First-principles data

Q: What does r²SCAN+rVV10 give for the reaction 1/2 F2(g) → F(surface) on initially bare Si(100), with buckled dimers (p(2×2)), after adsorbing 6.8 F per nm² (1.18 nm² cell) (remark: this method missed its lab check on metals)?
A: The average reaction energy from zero to this coverage is -4.87 eV and the ΔE$_r$ averaged over the coverage interval starting at 5.1 nm⁻² and ending at this coverage is -4.88 eV.

Q: What does r²SCAN+rVV10 give for the reaction HF(g) → HF(surface, split or whole) on restructured amorphous Al$_2$O$_3$ surface bearing OH groups following uptake of 5.4 HF per nm² (surface unit cell of 1.11 nm²) (remark: not checked against measurements; a rebuilt layer, which a real surface needn't reach; one patch of a glass that a learned potential made)?
A: The average reaction energy from zero to this coverage is -1.46 eV and the ΔE$_r$ averaged over the coverage interval starting at 3.6 nm⁻² and ending at this coverage is -1.32 eV.

Task: estimate the rev-vdW-DF2//r²SCAN+rVV10 result for the reaction H2S(g) → S(surface) + H2(g) on Ru(0001) surface carrying 1.3 adsorbed sulfur atoms per nm², with no termination before adsorption (surface unit cell of 0.76 nm²) (remark: r2SCAN+rVV10 missed its lab check).
Answer: average reaction energy from zero to this coverage -2.72 eV

Task: estimate the rev-vdW-DF2//r²SCAN+rVV10 result for the reaction O(surface) + 2 HCl(g) → 2 Cl(surface) + H2O(g) on rearranged form of bare monoclinic HfO2(001), after replacing 2.8 O per nm² by 2 Cl each (1.05 nm² cell) (remark: not checked against measurements; a rebuilt layer, which a real surface needn't reach).
Answer: average reaction energy from zero to this coverage -1.73 eV and ΔE$_r$ averaged over the coverage interval starting at 0.9 nm⁻² and ending at this coverage -1.24 eV

Task: estimate the rev-vdW-DF2//r²SCAN+rVV10 result for the reaction N(g) → N(surface) on Al(111) surface carrying 1.2 adsorbed nitrogen atoms per nm², with no termination before adsorption (surface unit cell of 0.83 nm²) (remark: r2SCAN+rVV10 missed its lab check; a rebuilt layer, which a real surface needn't reach).
Answer: average reaction energy from zero to this coverage -6.40 eV

Task: estimate the HSE06//r²SCAN+rVV10 result for the reaction 1/2 F2(g) → F(surface) on AlN(10-10) surface carrying 13.0 adsorbed fluorine atoms per nm², with no adsorbates beforehand (surface unit cell of 0.93 nm²) (remark: not checked against measurements; a rebuilt layer, which a real surface needn't reach; not fully relaxed).
Answer: average reaction energy from zero to this coverage -3.93 eV and ΔE$_r$ averaged over the coverage interval starting at 8.6 nm⁻² and ending at this coverage -3.47 eV

Task: estimate the r²SCAN+rVV10 result for the reaction O(g) → O(surface) on Cl-terminated Si$_{0.5}$Ge$_{0.5}$(100)-(2×1) (one Cl per dimer atom) after adsorption of 1.6 O atoms/nm² (surface unit cell of 1.23 nm²) (remark: this method missed its lab check on metals; a rebuilt layer, which a real surface needn't reach; one random arrangement of the alloy).
Answer: average reaction energy from zero to this coverage -6.57 eV

Task: estimate the RPBE//r²SCAN+rVV10 result for the reaction 1/2 N2(g) → N(surface) on Ir(111) surface carrying 7.9 adsorbed nitrogen atoms per nm², with no termination before adsorption (surface unit cell of 0.76 nm²) (remark: r2SCAN+rVV10 missed its lab check).
Answer: average reaction energy from zero to this coverage 0.59 eV and ΔE$_r$ averaged over the coverage interval starting at 5.2 nm⁻² and ending at this coverage 1.18 eV

Task: estimate the RPBE//r²SCAN+rVV10 result for the reaction HCl(g) → Cl(surface) + 1/2 H2(g) on NiAl(110) surface carrying 4.3 adsorbed chlorine atoms per nm², with no adsorbates beforehand (surface unit cell of 0.92 nm²) (remark: r2SCAN+rVV10 missed its lab check).
Answer: average reaction energy from zero to this coverage -0.58 eV

Task: estimate the RPBE//r²SCAN+rVV10 result for the reaction Cl(g) → Cl(surface) on rearranged form of bare C54-TiSi2(001), after adsorbing 7.7 Cl per nm² (surface unit cell of 1.57 nm²) (remark: not checked against measurements; a rebuilt layer, which a real surface needn't reach).
Answer: average reaction energy from zero to this coverage -3.18 eV

Q: What does RPBE//r²SCAN+rVV10 give for the reaction 1/2 Br2(g) → Br(surface) on Ag(100) surface carrying 3.0 adsorbed bromine atoms per nm², with no termination before adsorption (surface unit cell of 1.33 nm²) (remark: r2SCAN+rVV10 missed its lab check)?
A: The average reaction energy from zero to this coverage is -1.31 eV and the ΔE$_r$ averaged over the coverage interval starting at 0.8 nm⁻² and ending at this coverage is -1.31 eV.

Task: estimate the RPBE//r²SCAN+rVV10 result for the reaction H(g) → H(surface) on Pt(111) surface carrying 22.5 adsorbed hydrogen atoms per nm², with no termination before adsorption (surface unit cell of 0.80 nm²) (remark: r2SCAN+rVV10 missed its lab check; a rebuilt layer, which a real surface needn't reach; r2SCAN+rVV10's magnetism here may be an artefact).
Answer: average reaction energy from zero to this coverage -2.45 eV

Task: estimate the RPBE//r²SCAN+rVV10 result for the reaction Cl(g) → Cl(surface) on TiN(111), with a full layer of O in the places of the next N, after adsorbing 3.2 Cl per nm² (surface unit cell of 0.93 nm²) (remark: not checked against measurements; a rebuilt layer, which a real surface needn't reach).
Answer: average reaction energy from zero to this coverage -3.36 eV

Task: estimate the r²SCAN+rVV10 result for the reaction OH(surface) + 1/2 Br2(g) → Br(surface) + 1/2 O2(g) + 1/2 H2(g) on hydroxylated anatase TiO$_2$ (001) slab, 4.7 terminal OH per nm², 4.7 OH per nm² replaced by Br (surface unit cell of 1.28 nm²) (remark: not checked against measurements).
Answer: average reaction energy from zero to this coverage 1.87 eV

Q: What does RPBE//r²SCAN+rVV10 give for the reaction OH(surface) + 1/2 F2(g) → F(surface) + 1/2 O2(g) + 1/2 H2(g) on OH-terminated a-SiO$_2$ (rearranged) after substitution of F for 0.7 OH per nm² (surface unit cell of 1.45 nm²) (remark: not checked against measurements; one patch of a glass that a learned potential made)?
A: The average reaction energy from zero to this coverage is -0.74 eV.

Q: What does RPA@PBEsol//r²SCAN+rVV10 give for the reaction HF(g) → HF(surface, split or whole) on initially clean α-MoO$_3$(010) surface after adsorption of 7.0 HF molecules per nm² (surface unit cell of 1.29 nm²) (remark: not checked against measurements; a rebuilt layer, which a real surface needn't reach; the slab may be too thin)?
A: The average reaction energy from zero to this coverage is -0.31 eV.

Q: What does RPBE//r²SCAN+rVV10 give for the reaction O(surface) + Cl2(g) → 2 Cl(surface) + 1/2 O2(g) on initially clean m-ZrO$_2$(-111) after O → 2 Cl exchange at 1.5 O sites per nm² (surface unit cell of 1.33 nm²) (remark: not checked against measurements)?
A: The average reaction energy from zero to this coverage is -0.71 eV.

Task: estimate the rev-vdW-DF2//r²SCAN+rVV10 result for the reaction Cl(g) → Cl(surface) on originally adsorbate-free β-Si$_3$N$_4$(10-10) following uptake of 4.5 Cl atoms nm⁻² (surface unit cell of 1.32 nm²) (remark: not checked against measurements; a rebuilt layer, which a real surface needn't reach).
Answer: average reaction energy from zero to this coverage -3.90 eV

Q: What does RPBE//r²SCAN+rVV10 give for the reaction H2O(g) → O(surface) + H2(g) on Cu(111) surface carrying 9.1 adsorbed oxygen atoms per nm², with no termination before adsorption (surface unit cell of 0.66 nm²) (remark: r2SCAN+rVV10 missed its lab check; a rebuilt layer, which a real surface needn't reach)?
A: The average reaction energy from zero to this coverage is 1.23 eV.

Q: What does r²SCAN+rVV10 give for the reaction HF(g) → HF(surface, split or whole) on initially bare bixbyite Y$_2$O$_3$(111) surface at an adsorbed HF coverage of 9.3 nm⁻² (surface unit cell of 1.94 nm²) (remark: not checked against measurements; a rebuilt layer, which a real surface needn't reach)?
A: The average reaction energy from zero to this coverage is -2.11 eV and the ΔE$_r$ averaged over the coverage interval starting at 6.2 nm⁻² and ending at this coverage is -1.50 eV.

Task: estimate the HSE06//r²SCAN+rVV10 result for the reaction HCl(g) → HCl(surface, split or whole) on 4H-SiC(0001), with one H on each top Si atom, after adsorbing 1.0 HCl per nm² (surface unit cell of 0.98 nm²) (remark: r2SCAN+rVV10 missed its lab check on metals; a rebuilt layer, which a real surface needn't reach; on the hexagonally stacked one of this polytype's two terraces).
Answer: average reaction energy from zero to this coverage 0.65 eV

Q: What does RPBE//r²SCAN+rVV10 give for the reaction O(surface) + 2 HF(g) → 2 F(surface) + H2O(g) on fluorinated wurtzite ZnO(0001) (5.6 bridging F/nm²) after substitution of 5.5 O/nm² by 2 F each (surface unit cell of 1.08 nm²) (remark: not checked against measurements; the polar slab has an unscreened field)?
A: The average reaction energy from zero to this coverage is -1.25 eV and the ΔE$_r$ averaged over the coverage interval starting at 3.7 nm⁻² and ending at this coverage is -1.24 eV.

Q: What does r²SCAN+rVV10 give for the reaction O(surface) + 2 HF(g) → 2 F(surface) + H2O(g) on initially bare MgO(100), after replacing 8.5 O per nm² by 2 F each (1.41 nm² cell) (remark: not checked against measurements; a rebuilt layer, which a real surface needn't reach)?
A: The average reaction energy from zero to this coverage is -2.39 eV and the ΔE$_r$ averaged over the coverage interval starting at 5.7 nm⁻² and ending at this coverage is -2.36 eV.

Task: estimate the RPBE//r²SCAN+rVV10 result for the reaction 1/2 Br2(g) → Br(surface) on Au(100) surface carrying 3.0 adsorbed bromine atoms per nm², with no termination before adsorption (surface unit cell of 1.34 nm²) (remark: r2SCAN+rVV10 missed its lab check).
Answer: average reaction energy from zero to this coverage -0.77 eV and ΔE$_r$ averaged over the coverage interval starting at 0.7 nm⁻² and ending at this coverage -0.76 eV

Task: estimate the rev-vdW-DF2//r²SCAN+rVV10 result for the reaction 1/2 F2(g) → F(surface) on InP(110) surface carrying 2.7 adsorbed fluorine atoms per nm², with no adsorbates beforehand (surface unit cell of 1.47 nm²) (remark: r2SCAN+rVV10 missed its lab check on metals; a rebuilt layer, which a real surface needn't reach).
Answer: average reaction energy from zero to this coverage -3.34 eV and ΔE$_r$ averaged over the coverage interval starting at 1.4 nm⁻² and ending at this coverage -3.69 eV

Task: estimate the r²SCAN+rVV10 result for the reaction 1/2 Br2(g) → Br(surface) on Br adsorbed on clean Ge(100)-p(2×2) with tilted dimers, 6.3 atoms/nm² (surface unit cell of 1.28 nm²) (remark: this method missed its lab check on metals).
Answer: average reaction energy from zero to this coverage -1.99 eV and ΔE$_r$ averaged over the coverage interval starting at 4.7 nm⁻² and ending at this coverage -2.08 eV

Q: What does RPBE//r²SCAN+rVV10 give for the reaction HF(g) → HF(surface, split or whole) on restructured amorphous Ta$_2$O$_5$ surface bearing OH groups following uptake of 6.3 HF per nm² (surface unit cell of 1.27 nm²) (remark: not checked against measurements; a rebuilt layer, which a real surface needn't reach; one patch of a glass that a learned potential made)?
A: The average reaction energy from zero to this coverage is -0.81 eV and the ΔE$_r$ averaged over the coverage interval starting at 4.7 nm⁻² and ending at this coverage is -0.72 eV.

Q: What does HSE06//r²SCAN+rVV10 give for the reaction F(g) → F(surface) on F-covered diamond(100) at 23.7 F atoms/nm², starting from the clean (2×1) symmetric-dimer surface (surface unit cell of 1.01 nm²) (remark: r2SCAN+rVV10 missed its lab check on metals; a rebuilt layer, which a real surface needn't reach; r2SCAN+rVV10's magnetism here may be an artefact)?
A: The average reaction energy from zero to this coverage is -3.80 eV.

Q: What does r²SCAN+rVV10 give for the reaction Cl(g) → Cl(surface) on Cl-adsorbed monolayer MoS$_2$ at a coverage of 8.6 Cl nm⁻² (surface unit cell of 1.40 nm²) (remark: not checked against measurements; a rebuilt layer, which a real surface needn't reach)?
A: The average reaction energy from zero to this coverage is -1.29 eV.

Q: What does r²SCAN+rVV10 give for the reaction H2S(g) → S(surface) + H2(g) on Mo(110) surface carrying 4.8 adsorbed sulfur atoms per nm², with no termination before adsorption (surface unit cell of 0.84 nm²) (remark: this method missed its lab check)?
A: The average reaction energy from zero to this coverage is -3.18 eV.

Q: What does r²SCAN+rVV10 give for the reaction O(surface) + Cl2(g) → 2 Cl(surface) + 1/2 O2(g) on initially bare In$_2$O$_3$(111) slab in the bixbyite structure with 0.6 O/nm² removed and 2 Cl added in place of each (surface unit cell of 1.78 nm²) (remark: not checked against measurements)?
A: The average reaction energy from zero to this coverage is -2.70 eV.

Task: estimate the HSE06//r²SCAN+rVV10 result for the reaction O(surface) + H2S(g) → S(surface) + H2O(g) on clean amorphous InGaZnO$_4$ surface after O-to-S exchange at 12.0 sites per nm² (surface unit cell of 1.16 nm²) (remark: not checked against measurements; a rebuilt layer, which a real surface needn't reach; one patch of a glass that a learned potential made; the slab may be too thin).
Answer: average reaction energy from zero to this coverage -0.85 eV and ΔE$_r$ averaged over the coverage interval starting at 7.7 nm⁻² and ending at this coverage -0.61 eV